First-principles data

We ran harmonic transition-state theory on RPBE//rev-vdW-DF2 on the reaction Ti(CH3)2Cp2* → Ti(CH3)Cp2* + CH3* on Si-terminated C54-TiSi2(111) precovered with 8.8 Cl per nm² (periodic surface cell of 1.82 square nanometres) (remark: the surface itself rearranges; the layer rearranges into a lower form than its reference; the barrier may be far too high, as the path may not begin at the reactant's lowest pose; counts from the reactant's rearranged layer; the top may be too high, as its layer is in a higher form than the reactant's; may include a further rebuilding of the surface; no saddle, and the path may rise further; may be too fast, as any rise to the separated fragments isn't counted; the reactant is unbound in this method, so this means little) and found that its base-10 logarithm of the forward reaction rate constant in s⁻¹ at 200 °C is 3.2, its base-10 logarithm of the forward reaction rate constant in s⁻¹ at 300 °C is 4.9 and its base-10 logarithm of the forward reaction rate constant in s⁻¹ at 400 °C is 6.1. We ran r2SCAN with half a core hole on an O atom (of a hydroxyl; neighbours In at 2.13 Å (which has 5 O), Zn at 2.25 Å (4 O), In at 2.28 Å (6 O); H at 1.018 Å; 1.02 Å from the defect) at interstitial H (charge +1; as a hydroxyl; nearest metals In at 2.5 Å, In at 2.6 Å, Zn at 2.7 Å, In at 2.8 Å and Zn at 2.9 Å) in amorphous indium zinc oxide with an atomic In:Zn ratio of 2:1 (remark: such values missed their lab check; a learned potential made the glass) and found that its O K-edge onset energy relative to that of the same atom in the defect-free cell is 1.98 eV and its shift of the intensity-weighted mean energy of the O K-edge absorption vs. the same atom with the defect absent is 1.70 eV.